Calculated properties

compound  system  functional  remark  result
pristine GaAs(110)  surface Ga atom (bonded to 3 As, and to O of the adsorbate; 0.4 Å below the adsorbate-free surface's top heavy atom) beside intact adsorbed hexafluoroacetylacetone (enol), coverage 0.74 per nm²  PBEsol ΔSCF on r2SCAN+rVV10 geometries  its lab check passed, but had no case like this  Ga 2p3/2 binding energy shift relative to the substrate peak 0.01 eV
pristine GaN(101̄0)  surface Ga atom (bonded to 3 N, and to N of the adsorbate; level with the adsorbate-free surface's top heavy atom; Ga-N 1.92 to 1.96 Å, Ga-adsorbate N 1.96 Å) beside intact adsorbed Sn(NMe2)4, coverage 1.01 per nm²  HSE06 ΔSCF on r2SCAN+rVV10 geometries  its lab check passed, but had no case like this  Ga 2p3/2 binding energy shift relative to the substrate peak 0.45 eV
OCH₃-terminated α-cristobalite SiO₂(101) (4.9 OCH₃/nm²)  Ga atom (in C2H6Ga; bonded to 2 C, and to O of the surface) of reacted GaMe3 (split into C2H6Ga (on O) and C2H6 (with CH3 from the slab, with no bond to the surface)), coverage 0.61 per nm²  HSE06 ΔSCF on r2SCAN+rVV10 geometries  not checked against measurements; other products may be lower  chemical shift of the Ga 2p3/2 binding energy referenced to Ga bonded to 3 C in trimethylgallium (TMG) vapor -1.22 eV
(010) β-Ga₂O₃ hydroxylated to 5.8 bridging and 5.8 terminal OH/nm²  Ga atom (in C4H10Ga; bonded to 2 C, and to 2 O of the surface) of the adsorbed product of the step O-H* + GaEt3 → O-GaEt2* + C2H6, coverage 0.73 per nm²  PBEsol ΔSCF on r2SCAN+rVV10 geometries  its lab check passed, but had no case like this; the product may have lower forms  Ga 2p3/2 binding energy shift relative to the substrate peak -0.41 eV
amorphous InGaZnO₄ with a surface OH density of 6.9 nm⁻²  surface Ga atom (bonded to 3 O, and to N of the adsorbate; 1.2 Å below the adsorbate-free surface's top heavy atom) beside the adsorbed product of the step O-Ti(NMe2)3* + H2O → O-Ti(NMe2)2(OH)* + HNMe2 (earlier: Ti(NMe2)4 binds at O-H and loses NMe2 as HNMe2), coverage 0.86 per nm²  PBEsol ΔSCF on r2SCAN+rVV10 geometries  its lab check passed, but had no case like this; one small patch, and a learned potential made the glass; the surface is metastable, as it has a lower form; the product may have lower forms  Ga 2p3/2 binding energy shift relative to the substrate peak 0.26 eV
bare Pt(111) slab  Ga atom (in C2H5Ga; bonded to C, and to 3 Pt of the surface) of reacted GaEt3 (split into C2H5Ga (on Pt) and 2 × C2H5 (on Pt)), coverage 0.94 per nm²  RPBE ΔSCF on r2SCAN+rVV10 geometries  not checked against measurements; other products may be lower  ΔBE Ga 2p3/2 + φ (ref. Ga bonded to 3 C in gaseous GaEt3, φ of the adsorbate-free surface) -0.85 eV